First-principles data

Within r2SCAN+rVV10, BiSbSe2Te in Cm is found to have an atomic volume of 30.3 Å³/atom.
Within DFT-r2SCAN, S3Se2Sn6Te in C2 is found to have a formation enthalpy of -0.37 eV per atom.